Formula & Space group & System & Method & Result \\
\hline
InGaNAs & P3m1, #156 & - & r2SCAN & formation enthalpy -0.23 eV per atom \\
La2Pd4AgSb3 & C222 & Bi substituting for Sb (5-fold site), 1 in 9 & r2SCAN & electronic density of states near the Fermi level (within about 0.4 eV) 0.388 states/eV per atom \\